Computed values

According to DFT-PBEsol, As substituting for Al in delafossite AgAlO2 (space group R-3m) (1 in 16) has an energy of substitution of 6.31 eV. According to DFT-r2SCAN, the point defect Ir_Co in FeCoAl₂ (space group No. 123) (substituted fraction x = 1/8) (remark: doubtful: it includes the strain energy of another functional's geometry) has an energy of substitution of -0.96 eV. According to TM, the point defect Sb_Ge in MgYGe (space group No. 139) (substituted fraction x = 1/10) (remark: doubtful: it includes the strain energy of another functional's geometry) has an energy of substitution of -0.37 eV. According to PET-OMat-S (machine-learned potential), the point defect Ir_S in GaS (space group No. 166) (substituted fraction x = 1/14) (remark: doubtful: it includes the strain energy of another functional's geometry) has an energy of substitution of 3.47 eV. According to PBEsol+D3, In substituting for Mg (site 2 of 3) in Mg3HgZn2S6 (space group Cm) (1 in 9) (remark: doubtful: it includes the strain energy of another functional's geometry) has an energy of substitution of 2.71 eV. At the DFT-PBEsol level, the point defect In_Zn in W₂Rh₉Zn (space group No. 123) (substituted fraction x = 1/4) shows an energy of substitution of -0.17 eV. At the PET-MAD-S 1.6 (machine-learned potential) level, the point defect Ge_P in B8 AlP (substituted fraction x = 1/24) shows an energy of substitution of 1.63 eV. At the DFT-r2SCAN level, Mn substituting for Co in FeCoNiAl (space group F-43m) (1 in 8) shows an energy of substitution of 0.51 eV. At the PET-MAD-S 1.6 (machine-learned potential) level, the point defect Pd_Si in fluorite-type CoSi₂ (space group No. 225) (substituted fraction x = 1/32) shows an energy of substitution of 1.12 eV. According to DFT-PBEsol, B substituting for N in Zr3InN2 (space group P63/mmc) (1 in 12) has an energy of substitution of 2.24 eV. According to AM05, Bi substituting for W (site 2 of 2) in WN (space group P63mc) (1 in 16) (remark: doubtful: it includes the strain energy of another functional's geometry) has an energy of substitution of 6.48 eV. According to SevenNet-0 (machine-learned potential), the point defect Sc_Nb in Ta₂NbMo₅ (space group No. 139) (substituted fraction x = 1/4) has an energy of substitution of 0.21 eV. According to DFT-HSE06, Pb substituting for Al (next to 8 Al and 4 Ta) in Ta4Al5 (space group I4/mmm) (1 in 15) has an energy of substitution of 2.35 eV. At the r2SCAN+rVV10+SOC level, the point defect Pb_Al in GaAlNP (space group No. 115) (substituted fraction x = 1/8) shows an energy of substitution of 3.51 eV. According to PET-OMat-S (machine-learned potential), Te substituting for Sb in InGa4As4Sb (space group Imm2) (1 in 5) has an energy of substitution of -0.31 eV. According to DFT-r2SCAN, the point defect Ta_Ti (site 1 of 2) in Ti₃Rh (space group No. 63) (substituted fraction x = 1/24) has an energy of substitution of 0.25 eV.